Computed values

Compound  System  Theory  Remark  Result
bare ruthenium(0001)  methoxo(methyl)bis(methylcyclopentadienyl)hafnium adsorbed on a full inhibitor layer of butylphosphonic acid (bound by BuPO3H2 → PC4H10O3* + ½ H2; 5.7 per nm²), lateral cell area: 1.57 nm²  transition-state theory on optB88-vdW//r²SCAN+rVV10  not checked against measurements; the reference layer relaxed to a lower form; with estimated vibrations  log10 of the rate constant of molecular desorption in s⁻¹ (150 °C) 9.3; log10 of the rate constant of molecular desorption in s⁻¹ (250 °C) 11.2; log10 of the rate constant of molecular desorption in s⁻¹ (350 °C) 12.4
methyl-terminated amorphous SiO2 with residual OH (2.8 Si-CH3 and 1.4 OH per nm²), a model of SiOCH  pentakis(dimethylamido)tantalum adsorbed on a full inhibitor layer of bis(dimethylamino)dimethylsilane (bound by SiMe2(NMe2)2 + H* → SiC4H12N* + C2H7N; 0.7 per nm²), lateral cell area: 1.45 nm²  transition-state theory on optB88-vdW//r²SCAN+rVV10  not checked against measurements; one patch of a glass that a learned potential made; the slab may have a lower form; with estimated vibrations  log10 of the rate constant of molecular desorption in s⁻¹ (150 °C) 8.6; log10 of the rate constant of molecular desorption in s⁻¹ (250 °C) 10.7; log10 of the rate constant of molecular desorption in s⁻¹ (350 °C) 12.2
amorphous WO3 with 4.1 OH/nm² (model of the native oxide on W)  MoO2Cl2 adsorbed on a full inhibitor layer of (dimethylamino)trimethylsilane (bound by SiMe3(NMe2) + H* → SiC3H9* + C2H7N; 2.7 per nm²), lateral cell area: 1.46 nm²  transition-state theory on optB88-vdW//r²SCAN+rVV10  not checked against measurements; one patch of a glass that a learned potential made; with estimated vibrations  log10 of the rate constant of molecular desorption in s⁻¹ (250 °C) 12.7
amorphous Al2O3 at a coverage of 7.2 OH/nm² after conversion of one O-H* site to O-Mo(NᵗBu)₂(NMe₂)* by Mo(NᵗBu)₂(NMe₂)₂ with release of HNMe₂  H2 adsorbed, lateral cell area: 2.22 nm²  transition-state theory on HSE06-D3(BJ)//r²SCAN+rVV10  not checked against measurements; one patch of a glass that a learned potential made; the precursor's own reaction is doubtful; the slab has a lower form  log10 of the rate constant of molecular desorption in s⁻¹ (150 °C) 12.9; log10 of the rate constant of molecular desorption in s⁻¹ (250 °C) 12.9; log10 of the rate constant of molecular desorption in s⁻¹ (350 °C) 12.9; log10 of the rate constant of molecular desorption in s⁻¹ (450 °C) 12.9